substrate-free (010) film of beta-Ga$_2$O$_3$ (C2/m) made up of 10 cationic layers, indexed on a 12.2 × 3.0 × 5.8 Å cell, with 3 HF taken up on each face per 69 Å² cell
functional: r2SCAN+rVV10
remark: not checked against measurements
spacing between cation layers 1 and 2 (counted from the surface, mean of both faces): 1.420 Å
spacing between cation layers 2 and 3 (counted from the surface, mean of both faces): 1.575 Å
spacing between cation layers 3 and 4 (counted from the surface, mean of both faces): 1.499 Å
spacing between cation layers 4 and 5 (counted from the surface, mean of both faces): 1.533 Å
spacing between cation layers 5 and 6 (counted from the surface, mean of both faces): 1.509 Å

monoclinic HfO$_2$(-111) hydroxylated to 2.3 bridged and 2.3 terminal OH groups/nm², C atom (in C12H30HfN3; bonded to 3 H and C; one of 6 alike) of the adsorbed product of the step O-H* + Hf(NEt2)4 → O-Hf(NEt2)3* + HNEt2, coverage 0.76 per nm²
functional: r2SCAN ΔSCF on r2SCAN+rVV10 geometries
remark: not checked against measurements; the product may have lower forms
core-level C 1s binding-energy shift (relative to C bonded to 3 H and C in gaseous Hf(NEt2)4): -0.32 eV
initial-state part of the C 1s shift (relative to C bonded to 3 H and C in gaseous Hf(NEt2)4): 0.58 eV
final-state (screening) part of the C 1s shift (relative to C bonded to 3 H and C in gaseous Hf(NEt2)4): -0.90 eV

NiF$_2$(110), reaction Ni(hfac)* + F* → Ni vacancy + NiF(hfac)(g) at a top Ni atom (originally bonded to 5 F), 1.20 nm² cell
functional: rev-vdW-DF2//r2SCAN+rVV10
remark: not checked against measurements
desorption energy of the etch product: 4.09 eV

dissociative electron capture by gaseous ScFCl$_2$ to give ScFCl⁻ and atomic chlorine
functional: r2SCAN-D4//ωB97X-D3(BJ)
remark: not checked against measurements
thermochemical threshold energy at 0 K: 4.06 eV

two-atom system of uncharged Li and K in free space, lowest electronic state found, relative to the separate atoms
functional: scalar-relativistic MP2
remark: not checked against measurements
interaction energy (1.2 Å apart): 12.61 eV
interaction energy (1.3 Å apart): 8.817 eV
interaction energy (1.4 Å apart): 6.287 eV
interaction energy (1.5 Å apart): 4.590 eV
interaction energy (1.6 Å apart): 3.432 eV
interaction energy (1.8 Å apart): 2.024 eV

single Rh adatom at an A-type step on Rh(111) with Ru in every other edge site
functional: transition-state theory on PBEsol
remark: the same calculation in r2SCAN+rVV10 missed its lab check on barriers; the added element's arrangement is assumed
rate per path of hopping along the step's foot (25 °C): 0.00088 s⁻¹
rate per path of hopping along the step's foot (100 °C): 1.3 s⁻¹
rate per path of hopping along the step's foot (250 °C): 5100 s⁻¹
rate per path of hopping along the step's foot (400 °C): 510000 s⁻¹

S impurity at the (10-11) symmetric tilt boundary with [1-210] tilt axis in hexagonal close-packed Ru, one solute atom per 0.66 nm²
functional: DFT-PBEsol
remark: only its sign in r2SCAN was checked against measurements
Rice-Wang change in the work of separation per solute atom (negative if embrittling) (solute at its most stable site on either fracture surface): -3.96 eV

polar orthorhombic (Pca21) Hf$_{0.5}$Zr$_{0.5}$O$_2$ with Sc on 6.25% of the cation sites and compensating vacancies on 1.56% of the O sites, (001) film at 0% biaxial strain, one quasi-random Hf15Zr15Sc2O63 cell, single domain, axis 1 the long one and 3 along the polarization as counted from fluorite
functional: DFT-r2SCAN
remark: not checked against measurements
piezoelectric constant d33,f of a clamped film (along its normal): -2.99 pm/V

a-BN (sp²), reaction B-N + NH3 → B-NH2 + H-N of one molecule with one B-N bond, mean over 3 typical bonds
functional: r2SCAN on r2SCAN+rVV10 geometries
remark: barely checked against measurements; the glass is a bond-switching model; probably about 0.2 eV too low, to judge by coupled cluster on molecules; at some sites the attacked bond doesn't fully break
transition-state energy (relative to the free gas and the empty glass): 2.08 eV

interstitial O at the coincidence interface of RhAl(110) with O-terminated α-quartz SiO2(0001), one solute atom per 1.25 nm², matched at 10:6 surface cells, rotated by 0°, SiO2 strained by 0.9% and -1.1%
functional: DFT-PBEsol
remark: not checked against measurements; an idealized interface, with no sites tried inside the SiO2; the partner has distorted
segregation energy from an interstitial site in bulk RhAl (negative if bound) (most stable site): -2.71 eV

a-SiO$_2$ with a surface OH coverage of 4.1 per nm², tricarbonyl(1,3-cyclohexadiene)ruthenium adsorbed on a full inhibitor layer of trimethoxy(propyl)silane (bound by Si(nPr)(OMe)3 + H* → SiC5H13O2* + CH4O; 2.8 per nm²), 1.45 nm² cell
functional: HSE06-D3(BJ)//r2SCAN+rVV10
remark: not checked against measurements; one patch of a glass that a learned potential made; the slab has a lower form
molecular adsorption energy (negative if bound): -0.60 eV

monoclinic InGaZnO$_4$ (P2/m), nearest-neighbor V$_{\mathrm{Zn}}$–Hf$_{\mathrm{In}}$ pair, Ga and Zn ordered in rows, charge 0, spin 1/2, on the In site with 6 O at a mean 2.19 Å, about C1 symmetry, nucleus: Ga with 5 O at 1.87 to 2.18 Å, 1.89 Å from the atom with the most spin
functional: r2SCAN on HSE06 geometries
remark: this charge is never the stable one; the isotropic part lacks core polarization; in a test radical the isotropic part was over 25% off the all-electron value
isotropic ⁶⁹Ga hyperfine coupling a: -99.0 MHz
axial ⁶⁹Ga hyperfine coupling b (A∥ = a + 2b): -1.22 MHz